DFT results

the study of doping limits (r²SCAN+rVV10, against HSE06's band edges) gives Na3TaTe4 (#215) a p-type dopability limit above the valence band edge of 0.84 eV, an n-type Fermi-level pinning position below the conduction band edge of 0.31 eV and a lesser of the p-type doping limit above E_V and the n-type doping limit below E_C of 0.31 eV.
the study of doping limits (r²SCAN+rVV10, against HSE06's band edges) gives Zn2GaSe3Br (Pm) a p-type dopability limit above the valence band edge of 0.78 eV, an n-type Fermi-level pinning position below the conduction band edge of 0.44 eV and a lesser of the p-type doping limit above E_V and the n-type doping limit below E_C of 0.44 eV.
the study of doping limits (r²SCAN+rVV10, against HSE06's band edges) predicts that vacancy-ordered double perovskite Cl6Cs2Sn has a p-type dopability limit above the valence band edge of 0.39 eV and an n-type Fermi-level pinning position below the conduction band edge of -0.54 eV.
the study of doping limits (r²SCAN+rVV10, against HSE06's band edges) predicts that HgIn2S4 (Fd-3m) has a p-type dopability limit above the valence band edge of 1.16 eV and an n-type Fermi-level pinning position below the conduction band edge of -0.56 eV.
the study of doping limits (r²SCAN, against HSE06's band edges) gives CaN2Th (#141) a p-type dopability limit above the valence band edge of 0.88 eV and an n-type Fermi-level pinning position below the conduction band edge of -0.62 eV.
the study of doping limits (r²SCAN, against HSE06's band edges) predicts that SrHgO2 (R-3m) has a p-type dopability limit above the valence band edge of -0.07 eV and an n-type Fermi-level pinning position below the conduction band edge of 0.21 eV.
the study of doping limits (r²SCAN+rVV10, against HSE06's band edges) predicts that ordered Ga0.5Al0.5Sb (#115) has a p-type dopability limit above the valence band edge of -0.66 eV and an n-type Fermi-level pinning position below the conduction band edge of -0.27 eV.
the study of doping limits (r²SCAN, against HSE06's band edges) gives AgO3Ta (#167) a p-type dopability limit above the valence band edge of 0.95 eV and an n-type Fermi-level pinning position below the conduction band edge of 1.78 eV.
the study of doping limits (r²SCAN+rVV10, against HSE06's band edges) predicts that ordered Hg0.5Cd0.25Zn0.25S (#82) has a p-type dopability limit above the valence band edge of -0.01 eV and an n-type Fermi-level pinning position below the conduction band edge of -0.41 eV.
the study of doping limits (r²SCAN, against HSE06's band edges) gives CdCl2 (Pnnm) a p-type dopability limit above the valence band edge of 1.99 eV and an n-type Fermi-level pinning position below the conduction band edge of -0.20 eV.